* gaseous LaCl3(OH2)⁻, doublet, anion of: aquatrichlorolanthanum: ωB97X-D3(BJ) minimum center–ligand bond length r(La–Cl) 2.679 angstrom, max. central atom-ligand distance d(La-Cl) 2.723 angstrom, La-O internuclear distance 2.712 angstrom, minimum bond angle θ(Cl–La–Cl) 108 degrees, θ_max(Cl–La–Cl) 120 degrees, smallest chlorine–lanthanum–oxygen angle 70 degrees
* gaseous LaCl3(OMe2)⁺, doublet, cation of: trichloro(dimethyl ether)lanthanum: ωB97X-D3(BJ) minimum center–ligand bond length r(La–Cl) 2.539 angstrom, max. central atom-ligand distance d(La-Cl) 2.717 angstrom, La-O internuclear distance 2.433 angstrom, minimum bond angle θ(Cl–La–Cl) 58 degrees, θ_max(Cl–La–Cl) 127 degrees, smallest chlorine–lanthanum–oxygen angle 102 degrees
* gaseous LaCl3(NCMe)⁺, doublet, cation of: (acetonitrile)trichlorolanthanum: ωB97X-D3(BJ) minimum center–ligand bond length r(La–Cl) 2.532 angstrom, max. central atom-ligand distance d(La-Cl) 2.703 angstrom, La-N internuclear distance 2.578 angstrom, minimum bond angle θ(Cl–La–Cl) 58 degrees, θ_max(Cl–La–Cl) 119 degrees, smallest chlorine–lanthanum–nitrogen angle 112 degrees